Computed values

Formula  Space group  Method  Result
MgZn2CdO4  Pmmm  MS-B86bl  hole mass (harmonic mean over directions) 2.206 m_e
Sc4GaN5 (scandium gallium nitride)  Immm  r2SCAN meta-GGA  hole mass (harmonic mean over directions) 0.422 m_e
Ga2Te5 (gallium telluride)  C2/m  rev-vdW-DF2  hole mass (harmonic mean over directions) 0.253 m_e; shear modulus (Hill average) 14.12 GPa; Young's modulus (Hill average) 34.79 GPa; Poisson's ratio (Hill average) 0.232
Li2RaGeTe3Se  Cm  r2SCAN meta-GGA  hole mass (harmonic mean over directions) 0.669 m_e; energy of mixing from Li2RaGeSe4 and Li2RaGeTe4 in the I-42m structure 10.05 meV/atom